Computed values

r2SCAN+rVV10 on rescaled rev-vdW-DF2 geometries gives subsurface S (interstitial) at stepped Mo(321) (1.8 S atoms/nm², lowest-energy site 2.15–4.3 Å below the surface) (remark: the same calculation in rev-vdW-DF2 missed its lab check on pure metals; metastable, as a structure with a displaced host atom lies over 1 eV lower) an absorption energy (S taken from gaseous H2S minus H2, negative if exothermic) of 3.71 eV and an energy relative to S on the surface of 6.77 eV.
HSE06 gives the complex formed by Zn-site Li and O-site S (LiZn–SO) in wurtzite zinc oxide (charge 0, spin 1/2, about Cs symmetry, nucleus: O with 1 Li at 1.88 Å and 3 Zn at 1.94 to 1.95 Å, 3.17 Å from the atom with the most spin) (remark: this charge is never the stable one) an isotropic ¹⁷O hyperfine coupling a of -12.3 MHz, an axial ¹⁷O hyperfine coupling b (A∥ = a + 2b) of -10.7 MHz, a quadrupole coupling eQVzz/h of ¹⁷O of 2.69 MHz, a field-gradient asymmetry η of 0.38, a net spin on the atom (in its Voronoi cell) of 0.063 electrons and a net s spin on the atom (in its PAW sphere) of 0.002 electrons.